Computed values

At the r²SCAN+rVV10 level, the reaction Ru(EtCp)2 → C14H17Ru* + H* (by C-H scission; Ru(EtCp)2 = bis(ethylcyclopentadienyl)ruthenium) at a full inhibitor layer of 1,2-ethanedithiol (bound by ethanedithiol → C2H5S2* + ½ H2; 6.1 per nm²), less one molecule per cell, on bare Cu(111) slab (surface cell area 1.48 nm²) (remark: not checked against measurements; the inhibitors move aside, over an unknown barrier; the reference layer relaxed to a lower form) shows a transition-state level, with the zero of energy at the separated reactants of 0.97 eV, an activation barrier relative to the adsorbed state of 1.81 eV, a ΔE_TS = E_TS(with inhibitor) − E_TS(without inhibitor), best site on each surface of 1.02 eV and a ΔE_rxn (separated reactants → adsorbed products) of 0.60 eV. At the rev-vdW-DF2//r²SCAN+rVV10 level, the reaction O-H* + HfCpCl3 → O-HfCl3* + CpH (HfCpCl3 = trichloro(cyclopentadienyl)hafnium) at a full inhibitor layer of acetylacetone (enol) (bound by Hacac + OH* → C5H7O2* + H2O; 3.3 per nm²), less one molecule per cell, on amorphous HfO2 with 6.7 OH per 100 Å² of surface (surface cell area 1.19 nm²) (remark: not checked against measurements; one patch of a glass that a learned potential made) shows a transition-state level, with the zero of energy at the separated reactants of 1.13 eV, an activation barrier relative to the adsorbed state of 1.57 eV, a ΔE_TS = E_TS(with inhibitor) − E_TS(without inhibitor), best site on each surface of 2.04 eV, a ΔE_rxn (separated reactants → adsorbed products) of 0.43 eV and a ΔE_r for non-interacting reactants going to non-interacting products of -1.28 eV. At the rev-vdW-DF2//r²SCAN+rVV10 level, the reaction Hf(MeCp)2Me2 → C14H19Hf* + H* (by C-H scission; Hf(MeCp)2Me2 = dimethylbis(methylcyclopentadienyl)hafnium) at a full inhibitor layer of (dimethylamino)trimethylsilane (bound by SiMe3(NMe2) → SiC5H14N* + ½ H2; 2.0 per nm²), less one molecule per cell, on bare W(110) slab (surface cell area 1.48 nm²) (remark: not checked against measurements; other bonds change too) shows a transition-state level, with the zero of energy at the separated reactants of -1.97 eV, a ΔE_TS = E_TS(with inhibitor) − E_TS(without inhibitor), best site on each surface of 0.10 eV and a ΔE_rxn (separated reactants → adsorbed products) of -2.65 eV. According to optB88-vdW//r²SCAN+rVV10, the reaction O-H* + MoO2Cl2 → O-MoO2Cl* + HCl at a full inhibitor layer of (dimethylamino)dimethyl(3,3,3-trifluoropropyl)silane (bound by SiMe2(C2H4CF3)(NMe2) + H* → SiC5H10F3* + C2H7N; 2.1 per nm²), less one molecule per cell, on amorphous SiO2 with 4.1 OH per nm² (1.45 nm² cell) (remark: not checked against measurements; one patch of a glass that a learned potential made; the slab has a lower form) has a transition-state level, with the zero of energy at the separated reactants of 0.03 eV, an activation barrier relative to the adsorbed state of 0.89 eV, a ΔE_rxn (separated reactants → adsorbed products) of -0.24 eV and a ΔE_r for non-interacting reactants going to non-interacting products of -0.17 eV. At the rev-vdW-DF2//r²SCAN+rVV10 level, the reaction [C6H6N]* + ZrCp(NMe2)3 → NMe2* + [C6H6N]Zr(C5H5)(NMe2)2* (ZrCp(NMe2)3 = (cyclopentadienyl)tris(dimethylamido)zirconium) at a full inhibitor layer of aniline (bound by aniline → C6H6N* + ½ H2; 4.5 per nm²), less one molecule per cell, on TiN(100) (clean surface) (surface cell area 1.78 nm²) (remark: not checked against measurements) shows a transition-state level, with the zero of energy at the separated reactants of 1.67 eV and an activation barrier relative to the adsorbed state of 2.37 eV. According to r²SCAN+rVV10, the reaction RuCp2 → Ru(C5H5)* + C5H5* (RuCp2 = bis(cyclopentadienyl)ruthenium) on clean a-Al2O3 surface (surface cell area 1.11 nm²) (remark: this method missed its lab check on barriers; a lower path may exist; one patch of a glass that a learned potential made) has a transition-state level, with the zero of energy at the separated reactants of 1.41 eV. At the r²SCAN+rVV10 level, the reaction Si(OH)(OtBu)3 → Si(OH)(OtBu)2* + OtBu* (Si(OH)(OtBu)3 = tris(tert-butoxy)(hydroxy)silane) at a full inhibitor layer of butanethiol (bound by BuSH → C4H9S* + ½ H2; 5.7 per nm²) on bare Ru(0001) slab (surface cell area 1.57 nm²) (remark: not checked against measurements; a surface atom is drawn up, over an unknown barrier; from a constrained structure, not a true saddle) shows a transition-state level, with the zero of energy at the separated reactants of 6.89 eV, an activation barrier relative to the adsorbed state of 7.64 eV and a ΔE_TS = E_TS(with inhibitor) − E_TS(without inhibitor), best site on each surface of 8.32 eV. According to r²SCAN+rVV10, the reaction CoCp2 → Co(C5H5)* + C5H5* (CoCp2 = bis(cyclopentadienyl)cobalt) on bare Mo(110) slab (surface cell area 1.12 nm²) (remark: this method missed its lab check on barriers; from a constrained structure, not a true saddle) has a transition-state level, with the zero of energy at the separated reactants of -2.86 eV.